Relaxed structures from a DFT study of interstitial H at the Al core of the 90° Shockley partial in AlAs (F-43m)

They can include metastable forms and reference structures, such as a clean host or a free molecule. Learned potentials proposed many of the starting structures, and made any amorphous part.

The defect in the dipole's cell (Al288As288H, charge -1), relaxed in r2SCAN:
577
Lattice="19.6482 -19.728 0.0167 22.0094 19.728 -0.0284 0 0 16.0645" pbc="T T T"
As 15.68 -13.556 0.01
Al 18.007 -12.731 0.01
As 10.996 -10.269 0.016
As 17.979 -10.268 0.008
Al 20.302 -9.448 0.005
As 20.344 -6.985 0.006
As 27.231 -7.006 0.003
Al 22.662 -6.16 0.003
Al 29.539 -6.222 0.023
Al 8.601 -6.124 0.004
As 29.604 -3.751 0.019
As 36.273 -3.801 -0.008
As 8.509 -3.664 0.026
As 22.795 -3.695 0.001
Al 3.802 -2.868 0.01
Al 18.212 -2.87 -0.001
As 18.585 -0.427 -0.006
Al 1.094 0.416 0.01
Al 7.931 0.406 0.03
As 35.472 2.833 0.009
As 21.198 2.876 -0.004
Al 16.678 3.747 0.001
Al 23.525 3.717 -0.006
Al 37.798 3.711 -0.015
As 30.652 6.123 0.04
As 16.752 6.192 0.008
As 23.637 6.175 -0.001
Al 19.048 6.998 0.002
Al 25.966 6.997 0.006
Al 32.992 6.977 0
As 12.154 9.414 -0.01
As 19.067 9.451 0.007
As 26.002 9.458 0.003
Al 14.456 10.209 0.029
Al 21.368 10.282 -0.002
Al 28.333 10.291 0.016
As 21.328 12.742 -0.006
As 28.29 12.752 0.001
Al 16.719 13.477 -0.002
Al 23.642 13.566 -0.003
Al 18.88 16.827 -0.023
As 3.425 -0.417 0.067
Al 30.635 3.643 0.1
As 14.429 12.658 0.074
Al 31.919 -3.022 0.231
Al 13.961 0.599 0.266
As 32.473 -0.612 0.744
Al 11.654 0.544 1.432
As 12.284 -3.574 1.805
As 34.775 -0.618 1.751
Al 12.184 -6.053 1.946
As 28.851 -0.473 1.943
Al 24.374 0.431 1.935
As 10.968 2.897 1.929
As 16.974 -16.843 2.012
Al 19.289 -16.013 2.016
As 19.173 -13.556 2.015
As 26.065 -13.53 1.991
Al 14.479 -12.754 2.019
Al 21.485 -12.734 2.013
As 14.476 -10.276 2.013
As 21.452 -10.275 2.011
As 28.338 -10.285 1.998
Al 30.652 -9.533 2.01
Al 9.822 -9.404 2.024
Al 16.812 -9.442 2.017
Al 23.759 -9.45 2.011
As 30.643 -7.095 2.016
As 16.86 -6.974 2.021
As 23.791 -6.991 2.009
As 9.861 -6.936 1.953
Al 19.194 -6.158 2.015
Al 26.1 -6.188 2.007
As 5.001 -3.679 2.021
As 19.332 -3.695 2.02
As 26.198 -3.723 2.001
Al 35.147 -3.051 2.018
Al 21.669 -2.859 2.005
Al 28.503 -2.934 2.017
Al 7.3 -2.76 2.039
Al 14.699 -2.806 1.981
As 22.026 -0.409 1.987
Al 4.628 0.435 2.047
Al 17.547 0.407 2.035
Al 39.317 0.432 1.968
As 4.22 2.88 1.998
As 17.77 2.869 2.008
As 24.696 2.88 1.992
Al 34.197 3.594 2.021
Al 6.492 3.747 1.966
Al 20.069 3.705 2.009
Al 27.06 3.689 2.003
Al 13.227 3.775 1.978
As 34.149 6.088 2.003
As 13.293 6.217 2.006
As 20.18 6.164 2.01
As 27.142 6.155 2.009
Al 8.717 6.999 1.96
Al 15.599 6.977 2.016
Al 22.489 7.003 2.009
As 15.611 9.424 2.032
As 22.526 9.464 2.007
As 29.507 9.456 2.029
Al 17.906 10.247 2.015
Al 24.845 10.3 2.014
As 17.867 12.703 2.016
As 24.831 12.762 2.005
Al 20.158 13.544 2.002
As 20.032 16.004 1.986
Al 22.321 16.847 1.983
As 21.982 19.304 1.984
Al 32.933 -6.314 2.124
As 15.279 -0.416 2.072
Al 29.484 6.978 2.052
Al 27.18 13.576 2.068
As 6.996 -0.315 2.161
As 31.765 2.786 2.155
As 32.889 -3.876 2.266
Al 31.08 0.416 2.478
As 11.809 -0.57 3.684
Al 11.125 -3.129 3.936
As 38.11 -0.425 3.918
Al 27.704 0.42 3.899
Al 35.736 0.419 3.887
As 20.438 -16.85 4.023
Al 22.739 -16.019 4.026
As 15.677 -13.564 4.022
As 22.627 -13.563 4.021
Al 18.005 -12.736 4.021
Al 24.929 -12.745 4.014
As 10.992 -10.265 4.032
As 17.981 -10.275 4.02
As 24.885 -10.292 4.016
Al 20.302 -9.453 4.019
Al 27.19 -9.501 4.009
Al 13.319 -9.386 4.014
As 27.187 -7.059 4.015
As 20.346 -6.992 4.017
As 13.34 -6.905 3.993
Al 29.501 -6.344 4.024
Al 22.66 -6.162 4.015
Al 15.692 -6.121 4.026
Al 9.169 -5.761 4.021
H 10.815 -5.028 3.974
As 29.491 -3.922 4.009
As 36.28 -3.777 4.048
As 15.797 -3.652 4.037
As 22.789 -3.702 4.011
As 8.583 -3.352 4.047
Al 3.788 -2.869 4.024
Al 18.178 -2.852 4.023
Al 25.105 -2.878 4.006
As 3.437 -0.414 4.016
As 25.404 -0.421 3.977
Al 1.12 0.423 3.997
Al 14.039 0.359 4.034
Al 20.922 0.422 4.028
As 14.321 2.842 3.965
As 28.215 2.843 4.033
As 21.213 2.877 4.012
As 35.45 2.861 4.008
As 7.566 3.004 3.999
Al 16.613 3.675 4.007
Al 23.539 3.717 4.004
Al 37.794 3.704 3.986
Al 9.871 3.765 3.951
As 16.72 6.138 4.02
As 9.858 6.216 3.962
As 23.656 6.181 4.011
Al 12.154 7.004 4.008
Al 19.022 6.968 4.016
Al 25.984 7.021 4.014
Al 32.991 6.976 4.018
As 12.149 9.444 4.017
As 19.054 9.426 4.018
As 26.041 9.49 4.011
Al 14.463 10.199 4.047
Al 21.356 10.268 4.014
Al 28.363 10.41 4.019
As 21.318 12.729 4.009
As 28.528 12.874 4.007
Al 16.721 13.493 4.032
Al 23.631 13.554 4.004
As 23.491 16.016 3.992
Al 18.877 16.848 3.985
As 18.585 -0.41 4.081
Al 30.622 3.638 4.149
As 30.649 6.117 4.081
As 14.447 12.637 4.091
Al 31.702 -3.046 4.269
Al 8.054 0.596 4.261
As 31.189 -0.626 4.802
Al 10.402 0.54 5.33
As 28.877 -0.619 5.78
As 34.803 -0.482 5.927
Al 39.298 0.421 5.936
As 10.981 2.896 5.928
Al 27.169 13.556 5.944
As 16.955 -16.852 6.024
Al 19.278 -16.024 6.03
As 19.164 -13.564 6.032
As 26.063 -13.527 6.037
Al 14.514 -12.716 6.03
Al 21.479 -12.742 6.031
As 21.444 -10.282 6.029
As 28.339 -10.283 6.018
As 14.492 -10.249 6.018
Al 23.751 -9.46 6.021
Al 30.648 -9.511 6.043
Al 9.827 -9.396 6.044
Al 16.826 -9.434 6.026
As 16.873 -6.974 6.021
As 23.776 -7.004 6.025
Al 19.204 -6.158 6.024
Al 26.085 -6.217 6.025
Al 12.192 -6.046 6.029
As 26.159 -3.763 6.022
As 4.978 -3.709 6.029
As 19.341 -3.7 6.019
Al 28.466 -3.04 6.005
Al 21.677 -2.864 6.021
Al 35.123 -2.948 6.037
As 22.043 -0.417 6.028
Al 24.357 0.443 6.004
As 4.21 2.887 6.025
As 17.747 2.865 6.019
As 24.682 2.891 6.019
Al 6.491 3.749 6.028
Al 13.259 3.71 5.975
Al 20.06 3.694 6.015
Al 27.033 3.713 6.018
As 13.289 6.168 6.001
As 20.175 6.157 6.022
As 27.135 6.174 6.027
As 34.196 6.166 6.024
Al 8.718 6.997 5.979
Al 15.59 6.961 6.029
Al 22.486 6.993 6.017
As 22.523 9.454 6.019
As 29.507 9.476 6.025
Al 17.907 10.232 6.027
Al 24.842 10.287 6.011
As 17.877 12.684 6.028
As 24.822 12.747 6.005
Al 20.16 13.549 6.014
As 20.032 16.014 5.996
Al 22.323 16.855 5.997
As 21.998 19.316 5.973
As 30.641 -7.07 6.053
As 9.869 -6.922 6.091
Al 32.942 -6.306 6.11
As 12.28 -3.566 6.081
Al 7.263 -2.775 6.054
Al 14.668 -2.783 6.072
As 6.735 -0.374 6.111
Al 4.464 0.428 6.065
Al 17.375 0.418 6.071
Al 34.274 3.704 6.051
Al 29.475 7.004 6.062
As 15.608 9.411 6.052
As 32.906 -3.863 6.197
As 14.997 -0.339 6.181
As 31.943 2.837 6.173
Al 32.592 0.458 6.488
As 10.217 -0.402 7.669
Al 10.835 -2.778 7.946
Al 27.943 0.424 7.916
Al 35.959 0.399 7.887
Al 9.892 3.749 7.939
As 20.429 -16.854 8.04
Al 22.73 -16.02 8.046
As 15.68 -13.556 8.041
As 22.631 -13.558 8.04
Al 18.007 -12.731 8.042
Al 24.923 -12.703 8.03
As 17.979 -10.268 8.039
As 24.898 -10.252 8.031
Al 27.21 -9.462 8.025
Al 13.331 -9.421 8.036
Al 20.302 -9.448 8.038
As 13.386 -6.957 8.012
As 20.344 -6.985 8.038
As 27.231 -7.005 8.034
Al 22.662 -6.16 8.035
Al 15.724 -6.148 8.038
As 36.273 -3.801 8.024
As 8.508 -3.661 8.043
As 15.861 -3.691 8.031
As 22.795 -3.695 8.032
Al 3.801 -2.867 8.041
Al 18.214 -2.869 8.035
Al 25.116 -2.864 8.024
As 18.585 -0.426 8.026
As 25.563 -0.417 7.953
As 38.259 -0.436 7.974
Al 1.096 0.416 8.046
Al 20.9 0.424 8.015
As 35.472 2.833 8.041
As 7.628 2.886 8.014
As 21.198 2.877 8.027
As 28.244 2.864 8.004
As 14.402 3.011 8.014
Al 23.525 3.718 8.025
Al 37.799 3.711 8.017
Al 16.685 3.752 8.03
As 9.857 6.198 7.979
As 16.755 6.195 8.039
As 23.638 6.176 8.031
Al 12.161 6.972 8.009
Al 19.05 7 8.032
Al 25.967 6.998 8.035
Al 32.991 6.981 8.037
As 12.155 9.415 8.022
As 19.068 9.452 8.038
As 26.004 9.459 8.029
Al 21.369 10.283 8.027
Al 28.334 10.292 8.038
As 21.329 12.743 8.022
As 28.293 12.754 8.017
Al 16.719 13.478 8.029
Al 23.642 13.566 8.01
As 23.499 16.026 8.011
Al 18.88 16.827 8.009
As 10.995 -10.264 8.054
Al 29.539 -6.222 8.055
Al 8.605 -6.12 8.052
As 29.604 -3.751 8.05
As 3.428 -0.416 8.103
Al 7.933 0.412 8.072
Al 30.635 3.644 8.131
As 30.652 6.124 8.068
Al 14.456 10.209 8.06
As 14.429 12.658 8.106
Al 31.919 -3.022 8.262
Al 13.979 0.608 8.279
As 32.473 -0.612 8.775
Al 11.649 0.596 9.384
As 34.775 -0.619 9.782
As 12.258 -3.58 9.898
As 16.975 -16.844 10.044
Al 19.29 -16.014 10.049
As 19.174 -13.557 10.047
As 26.064 -13.524 10.023
Al 21.486 -12.735 10.046
As 14.481 -10.281 10.048
As 21.453 -10.276 10.043
As 28.338 -10.284 10.028
Al 30.652 -9.532 10.042
Al 23.76 -9.449 10.043
As 30.643 -7.095 10.048
As 23.793 -6.991 10.04
Al 19.2 -6.159 10.049
Al 26.101 -6.188 10.039
Al 12.201 -6.064 9.98
As 26.198 -3.724 10.033
Al 35.147 -3.051 10.049
Al 21.673 -2.859 10.038
Al 28.503 -2.934 10.049
Al 14.701 -2.821 10.018
As 28.851 -0.473 9.975
As 22.026 -0.408 10.02
Al 24.374 0.431 9.967
Al 39.316 0.432 10.001
As 4.225 2.87 10.03
As 10.97 2.926 9.95
As 17.768 2.867 10.039
As 24.697 2.88 10.024
Al 20.069 3.704 10.04
Al 27.061 3.688 10.034
Al 6.49 3.755 9.996
Al 13.235 3.786 10.003
As 34.151 6.085 10.035
As 13.296 6.225 10.037
As 20.18 6.164 10.041
As 27.143 6.156 10.04
Al 8.717 7 9.986
Al 15.603 6.981 10.047
Al 22.488 7.001 10.04
As 22.524 9.463 10.038
Al 17.908 10.248 10.047
Al 24.843 10.294 10.036
As 17.868 12.704 10.047
As 24.81 12.757 10.031
Al 20.159 13.544 10.031
Al 27.134 13.596 10.029
As 20.031 16.004 10.019
Al 22.319 16.847 10.016
As 21.981 19.303 10.017
Al 14.481 -12.759 10.053
Al 9.832 -9.39 10.063
Al 16.816 -9.446 10.05
As 16.867 -6.978 10.057
As 9.845 -6.9 10.055
As 5.026 -3.666 10.057
As 19.338 -3.695 10.053
Al 7.358 -2.791 10.088
As 15.271 -0.424 10.098
Al 4.642 0.422 10.084
Al 17.544 0.405 10.065
Al 34.198 3.591 10.053
Al 29.489 6.973 10.081
As 15.612 9.427 10.064
As 29.517 9.456 10.051
Al 32.933 -6.314 10.155
As 7.021 -0.341 10.209
As 31.765 2.786 10.186
As 32.888 -3.876 10.298
Al 31.08 0.415 10.509
As 11.791 -0.39 11.706
As 38.109 -0.426 11.95
Al 27.704 0.42 11.931
Al 35.735 0.417 11.919
Al 24.929 -12.743 12.047
As 24.885 -10.29 12.048
Al 27.191 -9.503 12.041
Al 13.321 -9.398 12.046
As 27.188 -7.06 12.048
As 13.342 -6.911 12.026
Al 22.665 -6.162 12.047
As 29.491 -3.923 12.041
As 22.792 -3.702 12.043
Al 25.107 -2.878 12.038
Al 11.204 -2.765 11.962
As 3.439 -0.42 12.047
As 25.405 -0.421 12.009
Al 1.121 0.422 12.029
As 14.324 2.859 11.998
As 21.21 2.876 12.045
As 35.451 2.858 12.04
As 7.564 3.011 12.029
Al 16.62 3.681 12.04
Al 23.537 3.713 12.036
Al 37.795 3.7 12.018
Al 9.867 3.776 11.98
As 9.857 6.224 11.992
As 23.651 6.177 12.043
Al 12.155 7.007 12.041
Al 19.024 6.969 12.048
Al 25.98 7.008 12.046
Al 32.993 6.969 12.05
As 12.149 9.446 12.05
As 26.025 9.479 12.044
Al 21.356 10.268 12.046
As 21.314 12.728 12.041
As 28.36 12.815 12.038
Al 23.622 13.558 12.036
As 23.493 16.017 12.025
Al 18.875 16.847 12.017
As 20.441 -16.851 12.055
Al 22.745 -16.025 12.058
As 15.68 -13.568 12.054
As 22.629 -13.567 12.053
Al 18.007 -12.739 12.054
As 10.994 -10.271 12.065
As 17.984 -10.278 12.052
Al 20.305 -9.454 12.051
As 20.352 -6.994 12.05
Al 29.501 -6.345 12.056
Al 15.701 -6.123 12.059
Al 8.689 -6.005 12.063
As 36.278 -3.777 12.08
As 15.804 -3.656 12.07
As 8.711 -3.488 12.071
Al 3.793 -2.873 12.056
Al 18.185 -2.853 12.056
As 18.58 -0.41 12.114
Al 14.088 0.384 12.073
Al 20.919 0.421 12.06
As 28.214 2.843 12.065
As 16.722 6.142 12.053
As 30.649 6.115 12.114
As 19.054 9.427 12.05
Al 14.463 10.2 12.08
Al 28.358 10.329 12.052
As 14.448 12.638 12.123
Al 16.722 13.493 12.065
Al 30.622 3.635 12.182
Al 31.701 -3.047 12.301
Al 8.046 0.609 12.304
As 31.189 -0.626 12.834
Al 10.368 0.596 13.422
As 28.878 -0.619 13.812
As 14.497 -10.255 14.048
Al 28.467 -3.04 14.038
As 34.803 -0.483 13.959
Al 24.357 0.442 14.036
Al 39.297 0.42 13.967
As 10.978 2.933 13.968
Al 13.266 3.716 14.016
Al 20.057 3.692 14.049
As 13.29 6.172 14.035
Al 8.719 6.994 14.015
As 24.798 12.741 14.043
Al 20.161 13.549 14.049
Al 27.121 13.573 14.047
As 20.031 16.013 14.028
Al 22.321 16.855 14.029
As 21.997 19.315 14.003
As 16.955 -16.853 14.056
Al 19.278 -16.025 14.062
As 19.165 -13.565 14.065
As 26.062 -13.524 14.069
Al 14.516 -12.721 14.061
Al 21.48 -12.744 14.062
As 21.445 -10.284 14.062
As 28.34 -10.285 14.052
Al 23.752 -9.46 14.055
Al 30.648 -9.512 14.077
Al 9.833 -9.395 14.073
Al 16.829 -9.438 14.058
As 30.641 -7.07 14.086
As 16.879 -6.977 14.051
As 23.778 -7.005 14.059
As 9.844 -6.905 14.062
Al 32.942 -6.306 14.143
Al 19.209 -6.159 14.055
Al 26.087 -6.218 14.058
Al 12.198 -6.064 14.059
As 26.16 -3.764 14.055
As 5.002 -3.698 14.057
As 19.346 -3.701 14.052
As 12.247 -3.576 14.051
Al 21.68 -2.865 14.053
Al 35.122 -2.948 14.07
Al 7.322 -2.81 14.067
Al 14.661 -2.797 14.098
As 6.745 -0.41 14.132
As 22.042 -0.417 14.059
Al 4.473 0.412 14.095
Al 17.371 0.413 14.107
As 4.216 2.876 14.057
As 17.743 2.862 14.054
As 24.681 2.89 14.052
Al 27.033 3.711 14.051
Al 34.274 3.699 14.082
Al 6.49 3.754 14.061
As 20.172 6.155 14.055
As 27.134 6.173 14.061
As 34.199 6.161 14.055
Al 15.592 6.964 14.063
Al 22.484 6.99 14.051
Al 29.477 6.994 14.098
As 15.609 9.413 14.085
As 22.519 9.452 14.053
As 29.512 9.47 14.068
Al 17.908 10.233 14.06
Al 24.838 10.28 14.053
As 17.877 12.685 14.061
As 32.906 -3.864 14.23
As 14.987 -0.35 14.223
As 31.942 2.836 14.206
Al 32.592 0.457 14.521
As 10.227 -0.397 15.724
Al 27.942 0.424 15.948
Al 35.959 0.399 15.92
As 13.383 -6.958 16.038
Al 10.834 -2.781 15.964
As 25.562 -0.417 15.985
As 38.26 -0.436 16.006
Al 20.9 0.424 16.046
As 7.627 2.882 16.04
As 28.244 2.864 16.037
Al 9.89 3.747 15.993
As 9.856 6.197 16.019
Al 12.16 6.971 16.045
As 23.499 16.025 16.037
As 20.43 -16.854 16.072
Al 22.73 -16.021 16.074
As 22.631 -13.559 16.07
Al 24.924 -12.704 16.065
As 24.898 -10.253 16.065
Al 27.21 -9.463 16.059
Al 13.331 -9.422 16.059
Al 15.722 -6.148 16.059
As 15.858 -3.691 16.06
Al 25.116 -2.864 16.057
As 14.396 3.001 16.052
